Computed values

## Cd4S2SeTe (R3m), +1.5% uniaxial strain along [1-100]
PET-OMAD-S (machine-learned potential) results
cell volume per atom: 27.9 A^3/atom

## TaV₂SiC₄ (P3m1), -1% biaxial strain in the (10-10) plane
PET-OMat-S (machine-learned potential) results
cell volume per atom: 11.8 A^3/atom

## Si₄GeSn₃ (R3m)
GFN1-xTB (tight binding) results
cell volume per atom: 26.0 A^3/atom

## Mo₂CrMn₃ (R3̄m), +1% biaxial strain in the (0001) plane
vdW-DF-cx results
cell volume per atom: 12.4 A^3/atom

## Cu₂STe (P4̄m2), +0.8% biaxial strain in the (100) plane
DFT (r2SCAN) results
cell volume per atom: 20.8 A^3/atom

## InHfIr₂ (I4/mmm)
DFT (r2SCAN) results
cell volume per atom: 16.9 A^3/atom

## Be4IrGa (F-43m)
DFT (r2SCAN) results
cell volume per atom: 9.5 A^3/atom

## Rb₂AgZrOF₅ (I4mm)
optPBE-vdW results
cell volume per atom: 18.8 A^3/atom

## CaZrN₂ (R3̄m), at 4 GPa
SevenNet-0 (machine-learned potential) results
cell volume per atom: 13.2 A^3/atom

## Pd₅Ag₃ (Cmmm)
AM05 results
cell volume per atom: 15.2 A^3/atom

## BaHN (I4mm)
DFT (r2SCAN) results
cell volume per atom: 17.4 A^3/atom

## GaAlB₂N₄ (Amm2), -1.5% biaxial strain in the (001) plane
PET-OMat-S (machine-learned potential) results
cell volume per atom: 8.2 A^3/atom

## NaK₂Cl₃ (I4/mmm)
hybrid DFT (HSE06) results
cell volume per atom: 29.1 A^3/atom

## chalcopyrite ZnSiAs₂ (I4̄2d)
PET-OMat-S (machine-learned potential) results
cell volume per atom: 22.2 A^3/atom

## Fe₂CrCSn (P4/mmm)
PET-OMat-S (machine-learned potential) results
cell volume per atom: 11.8 A^3/atom

## BaCu₂Te₂ (I4/mmm)
DFT (LDA) results
cell volume per atom: 23.9 A^3/atom

## K₂TaSBr₅ (I4mm)
DFT (PBEsol) results
cell volume per atom: 30.2 A^3/atom

## Hg₆S₅Te (P3m1)
DFT (r2SCAN) results
cell volume per atom: 27.5 A^3/atom

## ZrNi₂Cu (I4̄m2)
DFT (LDA) results
cell volume per atom: 12.7 A^3/atom

## MoZn₄ (Im3̄m)
DFT (LDA) results
cell volume per atom: 19.2 A^3/atom

## Hf₂PdAg (P4/mmm)
DFT (PBEsol) results
cell volume per atom: 18.4 A^3/atom

## BaFe2Sb2 (I4/mmm)
DFT (PBEsol) results
remark: not the ground state
cell volume per atom: 22.7 A^3/atom

## Ga3BN2As2 (Cm)
DFT (r2SCAN) results
cell volume per atom: 14.6 A^3/atom

## La₂O₂ClI (P4mm)
N12 results
cell volume per atom: 23.0 A^3/atom

## MgZrZn (P4/nmm)
DFT (PBEsol) results
cell volume per atom: 19.1 A^3/atom

## Zr₅TiN₆ (P3̄m1)
DFT (r2SCAN) results
cell volume per atom: 11.6 A^3/atom

## BaSrWMoO8 (I-4)
DFT (r2SCAN) results
cell volume per atom: 15.7 A^3/atom

## TiTa₂Si₆ (C222)
DFT (PBEsol) results
cell volume per atom: 14.1 A^3/atom

## Mg₂Cd₅STe₆ (R3m)
DFT (PBEsol) results
cell volume per atom: 32.4 A^3/atom

## theta-MnN, +3% uniaxial strain along [110]
DFT (r2SCAN) results
cell volume per atom: 9.3 A^3/atom

## Zn₃CdSe₄ (P4̄3m)
DFT (PBEsol) results
cell volume per atom: 23.8 A^3/atom

## In3AlSb2As2 (R3m), -1.2% biaxial strain in the (0001) plane
DFT (r2SCAN) results
cell volume per atom: 29.7 A^3/atom